Al3C2NTi6 in P6322, #182, +0.75% biaxial strain in the (0001) plane
functional: DFT (PBEsol)
DOS within ~0.4 eV of EF: 0.391 states/eV per atom
energy relative to the unstrained structure: 1.351 meV/atom
avg. in-plane stress (+ = tension): 2.513 GPa

CdI2-type iron(II) bromide in P-3m1, #164, spins up-up-down
functional: DFT (LDA)
DOS within ~0.4 eV of EF: 1.175 states/eV per atom
degree of spin polarisation around EF: -23.38 %
largest atomic spin magnetic moment: 3.264 μ_B
total energy with respect to the ferromagnetically initialised state: 97.73 meV per Fe atom
experiment: FeBr2 (hexagonal, P-3m1): ordered moment = 4.4 μB (for Fe, neutron diffraction)

Ti2Ag in Cmmm
functional: hybrid DFT (HSE06)
DOS within ~0.4 eV of EF: 0.633 states/eV per atom
degree of spin polarisation around EF: 12.78 %
largest atomic spin magnetic moment: 1.224 μ_B

FeO6RuSr in P-31m, #162
functional: DFT (r2SCAN)
remark: doubtful: the run may have ended in a false, metastable or unconverged electronic or spin state
DOS within ~0.4 eV of EF: 0.420 states/eV per atom
degree of spin polarisation around EF: -23.11 %

Cs3Ga4H4Rb in Pm, #6
functional: DFT (LDA)
DOS within ~0.4 eV of EF: 0.257 states/eV per atom

Co5Cu7 in Cmmm
functional: DFT (r2SCAN)
DOS within ~0.4 eV of EF: 0.607 states/eV per atom
degree of spin polarisation around EF: -53.21 %
largest atomic spin magnetic moment: 1.945 μ_B

Ta8Co3NiAl12 in R-3m, at 7.5 GPa
functional: DFT (r2SCAN)
DOS within ~0.4 eV of EF: 0.674 states/eV per atom

Mn3O8W in P2, #3
functional: DFT (r2SCAN)
remark: not the ground state; doubtful: the average over energy may be far from the value at the Fermi level itself, and can even change the other way
DOS within ~0.4 eV of EF: 0.223 states/eV per atom

Ag6Co2Ti3Zr5 in I4mm, #107, at 5 GPa
functional: DFT (r2SCAN)
DOS within ~0.4 eV of EF: 0.880 states/eV per atom
degree of spin polarisation around EF: 17.98 %
largest atomic spin magnetic moment: 1.346 μ_B

Sc5NbRu8In2 in P2/m
functional: DFT (r2SCAN)
DOS within ~0.4 eV of EF: 0.706 states/eV per atom
G_VRH: 77.35 GPa
polycrystalline Young's modulus (Hill): 201.6 GPa
ν_VRH: 0.303
polycrystalline longitudinal elastic wave velocity vl: 5.614 km/s
transverse acoustic velocity vT in polycrystalline form: 2.984 km/s

RuTi3Zn2 in P4/mmm, #123
functional: DFT (PBEsol)
DOS within ~0.4 eV of EF: 0.616 states/eV per atom

GeInPu2 in P4/mmm, #123
functional: DFT (r2SCAN)
remark: not the ground state
DOS within ~0.4 eV of EF: 1.447 states/eV per atom
largest atomic spin magnetic moment: 5.336 μ_B

Al2C4Ti3W3 in P3m1, #156, -1.6% uniaxial strain along [0001]
functional: DFT (r2SCAN)
DOS within ~0.4 eV of EF: 0.362 states/eV per atom
energy relative to the unstrained structure: 3.204 meV/atom
σ (uniaxial, tension positive): -5.178 GPa

Ag2Au9Cu in Cmmm, #65, at 8 GPa
functional: r2SCAN+SOC
DOS within ~0.4 eV of EF: 0.261 states/eV per atom

Cu2V in Cmcm, #63
functional: mBEEF
DOS within ~0.4 eV of EF: 0.763 states/eV per atom

CrN4Ta4W3 in I4mm, #107, -1.5% biaxial strain in the (001) plane
functional: DFT (PBEsol)
DOS within ~0.4 eV of EF: 0.283 states/eV per atom
avg. in-plane stress (+ = tension): -11.06 GPa